{"compound": "reaction MoO2Br2* + B* → MoO2Br* + BBr* on Mo(110) precovered with 23.2 B per nm²", "system": "slab cell with a surface area of 1.12 nm²", "method": "harmonic transition-state theory on optB88-vdW//rev-vdW-DF2", "remark": "the same calculation in rev-vdW-DF2 missed its lab check on clean surfaces' barriers; only an estimate, as no saddle converged; may be too fast, as any rise to the separated fragments isn't counted", "base-10 logarithm of the per-site forward rate constant in s⁻¹ at 200 °C and unit coverages": 11.5, "base-10 logarithm of the per-site forward rate constant in s⁻¹ at 300 °C and unit coverages": 11.5, "base-10 logarithm of the per-site forward rate constant in s⁻¹ at 400 °C and unit coverages": 11.5}
{"compound": "*N2H4 → *NH2NH + *H on NH*-precovered Ru(0001), 5.9 NH* nm⁻²", "system": "slab cell with a surface area of 1.02 nm²", "method": "harmonic transition-state theory on rev-vdW-DF2", "remark": "this method missed its lab check on clean surfaces' barriers", "log10 of the forward rate constant in s⁻¹ at 200 °C": 7.6, "log10 of the forward rate constant in s⁻¹ at 300 °C": 8.5, "log10 of the forward rate constant in s⁻¹ at 400 °C": 9.2, "log10 of the reverse rate constant in s⁻¹ at 300 °C, per site at unit coverages": 2.7}